{"formula": "SiO2 on (001) silicon", "case": "Si dangling bond (backed by three Si, a model of the Pb1 centre) near the interface, 0.6 Å into the Si from interface 2, total charge 0, reaction: Si-H + HF → Si-F + H2", "xc": "r²SCAN+rVV10", "remark": "one path at one site in one model; the products have a lower arrangement; not checked against measurements", "final-state energy relative to the isolated neutral passivated site and gas-phase HF [eV]": -0.72}
{"formula": "DB_Si (Ge2O back-bond configuration) near the Si0.75Ge0.25(001)/SiO2/HfO2 interface (Si0.75Ge0.25 at the in-plane lattice constant of Si)", "case": "0.4 Å into the Si0.75Ge0.25 from interface 4, the lower (001) face of Si0.75Ge0.25 against SiO2, total charge 0, reaction: Si-H + HF → Si-F + H2", "xc": "DFT-HSE06", "remark": "one path at one site in one model; an end point may not be fully relaxed; the products have a lower arrangement; not checked against measurements", "final-state energy relative to the isolated neutral passivated site and gas-phase HF [eV]": -1.29}
{"formula": "Ga DB (As_2O back-bonded) near Al2O3/GaAs(001) with Ga termination", "case": "0.8 Å into the GaAs from interface 1, the upper cation-terminated (001) face of GaAs against Al2O3, total charge 0, reaction: Ga-H + HF → Ga-F + H2", "xc": "RPBE", "remark": "one path at one site in one model; the products have a lower arrangement; not checked against measurements", "final-state energy relative to the isolated neutral passivated site and gas-phase HF [eV]": 0.21}
{"formula": "Si dangling bond bonded to two C atoms and one N atom near the interface between nitrided SiO2 and 4H-SiC(11-20)", "case": "0.6 Å into the 4H-SiC from interface 1, total charge 0, reaction: Si-H + HF → Si-F + H2", "xc": "HISS", "remark": "one path at one site in one model; an end point may not be fully relaxed; the products have a lower arrangement; not checked against measurements", "final-state energy relative to the isolated neutral passivated site and gas-phase HF [eV]": -0.40}
{"formula": "three-coordinated Si defect (2 × Si, 1 × O neighbors) near the interface of Si(001) with a SiO2/HfO2 stack, SiO2 next to the Si", "case": "0.5 Å into the Si from interface 4, the lower (001) face of Si against SiO2, total charge 0, reaction: among the atoms of Si-H + HF, a step that breaks Si-H, O-H and Hf-F and forms Si-F, Hf-H and H-H", "xc": "DFT-r2SCAN", "remark": "one path at one site in one model; not checked against measurements", "final-state energy relative to the isolated neutral passivated site and gas-phase HF [eV]": -1.56, "reaction energy from isolated reactants to isolated products [eV]": -1.36}
{"formula": "Si₂O≡Si• centre near the interface of SiO2 on Si0.75Ge0.25(001) pseudomorphically strained to Si", "case": "0.7 Å into the Si0.75Ge0.25 from interface 2, total charge 0, reaction: Si-H + HF → Si-F + H2", "xc": "DFT-HSE06", "remark": "one path at one site in one model; an end point may not be fully relaxed; the products have a lower arrangement; not checked against measurements", "final-state energy relative to the isolated neutral passivated site and gas-phase HF [eV]": 0.07}
{"formula": "near-interface Si dangling bond (back bonds: 2 N, 1 O) in Si2N2O on Si(001)", "case": "3.5 Å into the amorphous Si2N2O from interface 1, total charge 0, reaction: Si-H + HF → Si-F + H2", "xc": "DFT-HSE06", "remark": "one path at one site in one model; the products have a lower arrangement; not checked against measurements", "final-state energy relative to the isolated neutral passivated site and gas-phase HF [eV]": -0.25}
{"formula": "threefold-coordinated Ga atom with one dangling bond and three N neighbours, near the interface between Al2O3 and Al0.25Ga0.75N(0001)", "case": "0.9 Å into the Al0.25Ga0.75N from interface 1, the Ga face, (0001), of Al0.25Ga0.75N against Al2O3, total charge 0, reaction: Ga-H + HF → Ga-F + H2", "xc": "DFT-r2SCAN", "remark": "one path at one site in one model; an end point may not be fully relaxed; the products have a lower arrangement; not checked against measurements", "final-state energy relative to the isolated neutral passivated site and gas-phase HF [eV]": -0.18}